F-terminated m-HfO2(-111) (18.3 F nm⁻²), C atom (bonded to 2 H, C and Zn; C-C 1.53 Å, C-Zn 1.92 Å) of intact adsorbed ZnEt2, adsorbate coverage of 0.76 per nm² by PBEsol ΔSCF on r²SCAN+rVV10 geometries (remark: its lab check passed, but had no case like this; the surface is metastable, as it has a lower form; a bond of the surface opens) -> binding energy Eb of the carbon 1s level with respect to the vacuum level of the surface without adsorbates (calibrated to one measured line) 289.19 eV
aluminum nitride, complex formed by a nitrogen vacancy and boron at the aluminum position, charge +2, spin 1/2, about Cs symmetry, nucleus: Al with 4 N at 1.88 to 1.98 Å, 3.09 Å from the atom with the most spin by DD-PBE0 on HSE06 geometries -> quadrupole coupling constant CQ(²⁷Al) 4.50 MHz, integrated spin magnetization in the atom's Voronoi volume 0.006 electrons
diamond (carbon), complex formed by a substitutional silicon dopant and a substitutional boron dopant, charge +1, atom: C with 1 B at 1.53 Å and 3 C at 1.53 to 1.61 Å, 1.5 Å from the defect by PBEsol ΔSCF on r²SCAN geometries (remark: such values missed their lab check; one k-point can split like atoms by about 0.3 eV; less sure, as charge may have moved towards the hole) -> ΔEB(C 1s) relative to the perfect crystal 0.39 eV
vapor-phase ligand metathesis of SiF4 with SiH2I2 giving SiF3I and SiH2FI by ωB97X-D3(BJ) -> Si–F bond distance (reacting bond, first reactant) 1.57 Å, Mayer bond order in reactant 1 of the Si–F bond involved in the reaction 1.20, atomic charge of Si in the first reactant from Hirshfeld population analysis 0.69 e, length of the reacting Si–I bond in the second reactant 2.41 Å, second-reactant Mayer bond order for the Si–I bond that undergoes reaction 1.18, Hirshfeld atomic charge q(Si) in the second reactant 0.24 e
fluorine at the coincidence-lattice interface of copper (111) with the aluminum-terminated (0001) face of α-phase Al2O3, 1 solute per 0.72 nm², 13:4 surface unit cell match, twist angle 13.9°, Al2O3 strain -4.2% and -4.2% by PBEsol (remark: not checked against measurements; an idealized interface, with no sites tried inside the Al2O3; the cell's two interfaces act on each other across the thin layer) -> E_seg at the most favorable segregation site, relative to a substitutional site in bulk Cu (negative if bound) -2.15 eV
CH3CH(CH2)NH2 adsorbed on Al-terminated NiAl(100) by rev-vdW-DF2 -> minimum adsorbate–surface C–Al distance 2.03 Å, minimum adsorbate–surface N–Al distance 2.03 Å, longest intra-adsorbate C-C bond length 1.53 Å, C-N bond length of the adsorbed species 1.51 Å
aqueous conversion of [Co(C2H3O2)2(H2O)4]⁺ (octahedral, singlet, ligand bound by 2 carboxyl O) to [Co(C2H3O2)2(H2O)3]⁺ (octahedral, singlet, ligand bound by 3 carboxyl O), balanced by liquid water; ligand, in any protonation state: acetate by r²SCAN-D4/SMD//B3LYP-D4 with no outer waters (remark: not checked against measurements) -> standard ΔG at 25 °C 7.2 kJ mol⁻¹
gallium zinc oxide (amorphous, 2 Ga per 1 Zn), O atom (bonded to 2 Ga and 1 Zn at 1.85 to 1.99 Å), no defects, quench #8 by r²SCAN with semicore states (remark: such values missed their lab check; a learned potential made the glass; the sign means little, as η is near 1) -> ¹⁷O NMR quadrupolar coupling parameter C_Q -5.84 MHz
reaction IrCl(CO)3* → IrCl(CO)2* + CO* on Si-terminated IrSi(011) (axes b < a < c) precovered with 7.6 CH3 per nm², 1.57 nm² of surface per periodic cell by harmonic transition-state theory on RPBE//rev-vdW-DF2 (remark: the layer rearranges into a higher form than its reference, and a lower one may exist; any barrier to entering the layer is left out; may be too fast, as any rise to the separated fragments isn't counted) -> log10(reaction probability per collision from the gas) at 300 °C, site blocking by the layer ignored -33.2
Al7BN8 [Cm], iridium at the aluminum position, chemically ordered alloy, 4b site, 4 N neighbors, mean bond length 1.90 Å by r²SCAN with HSE06 band edges -> no-phonon line energy for electron trapping by the defect in charge state +1 2.82 eV, structural relaxation energy after a defect of charge +1 captures an electron 0.66 eV, ⟨ħω⟩ (e⁻ capture, initial q = +1) 86 meV, lower-bound Huang-Rhys factor for capture of an electron by the defect with charge +1 7.6, configuration-coordinate crossing-point barrier for electron capture by the +1 charge state 1.78 eV, emission FWHM at 300 K for electron capture in charge state +1 0.58 eV
YAl3N4 [Cm], strontium at the aluminum position, ordered alloy, Wyckoff position 2a, coordinated by 4 N at an average distance of 1.96 Å by DD-RSH-CAM (remark: a lower state may be missing; this method missed its lab check on levels) -> no-phonon line energy for electron trapping by the defect in charge state 0 3.22 eV, structural relaxation energy after a defect of charge 0 captures an electron 1.63 eV, ⟨ħω⟩ (e⁻ capture, initial q = 0) 43 meV, lower-bound Huang-Rhys factor for capture of an electron by the defect with charge 0 37.8, configuration-coordinate crossing-point barrier for electron capture by the 0 charge state 0.39 eV, PL peak position for radiative electron capture by the 0 charge state 1.59 eV
amorphous indium gallium zinc oxide with an atomic ratio of In:Ga:Zn = 2:1:3, O atom (of a hydroxyl; neighbours Zn at 2.05 Å (which has 4 O), In at 2.20 Å (6 O), In at 2.50 Å (6 O); H at 0.970 Å; 0.97 Å from the defect) at interstitial H (charge +1; as a hydroxyl; nearest metals Zn at 2.4 Å, In at 2.5 Å, Zn at 2.7 Å, In at 2.7 Å and Ga at 3.0 Å), spectral broadening 1 eV, measured ZnO peak used as the energy calibration standard by r²SCAN with half a core hole (remark: such values missed their lab check; a learned potential made the glass; includes a lasting rearrangement of the glass) -> O K-edge onset energy (σ = 0.25 Mb) 533.33 eV, centroid energy of the O K-edge absorption spectrum between 528 and 548 eV 539.70 eV, 1st peak energy in O K-XANES (of 3 peaks) 536.2 eV, position of the 2nd of 3 oxygen K-edge absorption peaks 537.5 eV, O K-edge photoabsorption peak location (no. 3 of 3) 539.5 eV
cubic lanthanum oxide [Ia-3], nitrogen interstitial by DD-RSH-CAM (remark: a lower state may be missing; a further charge may be stable; this method missed its lab check) -> highest stable defect charge state 3 e, minimum stable charge q_min -3 e
bare, unpassivated (110) GaAs, surface Ga atom (bonded to 3 As, and to N of the adsorbate; 0.1 Å below the adsorbate-free surface's top heavy atom) beside the adsorbed product of the step NH3 → NH2* + H* (NH3 dissociates at a bond to H), adsorbate coverage of 0.74 per nm² by PBEsol ΔSCF on r²SCAN+rVV10 geometries (remark: its lab check passed, but had no case like this; the product may have lower forms) -> Ga 2p3/2 binding energy shift relative to the substrate peak -0.25 eV
Cl on O's site in amorphous In-Ga-Zn oxide (In:Ga:Zn = 3:1:1), at an O site originally bonded to In at 2.10 Å, In at 2.18 Å, In at 2.23 Å, In at 2.40 Å by DD-PBE0 (remark: a learned potential made the glass; not checked against measurements; one site in one model; includes a lasting rearrangement of the glass) -> Fermi level, counted upwards from the conduction band minimum, at which the ion takes two electrons and parts into a neutral O vacancy and a distant ion (charge +1) 1.09 eV
amorphous GaF3, reaction Ga(C2H5)* + F* + C2H6(g) → Ga(C2H5)2* + HF(g) at a top Ga atom (originally bonded to 5 F), 1.39 nm² cell by r²SCAN+rVV10 (remark: not checked against measurements; a state may be metastable; one site of one small amorphous model) -> reaction energy of ligand uptake 1.88 eV